Calculated properties

When MoV$_{2}$ in #69 is calculated with r2SCAN, the free-carrier plasma energy without interband screening is 7.27 eV, the lowest of the three principal unscreened plasma energies is 6.90 eV, the energy of the lowest-lying plasmon is 10.92 eV, the negative of the ratio of the real to the imaginary part of the permittivity at 633 nm is 0.07, the solar energy absorption of an opaque layer is 34 % and the visible light transmittance of a 10 nm film is 16 %. When NaFeO2 in P41212 is calculated with r2SCAN+U shifted to the HSE06 gap, the static index of refraction (electronic only) is 1.82, the electronic dielectric constant is 3.30, the 589 nm refractive index is 1.87, the birefringence Δn at long wavelengths is 0.018, the birefringence Δn at 589 nm is 0.022 and the constringence is 21.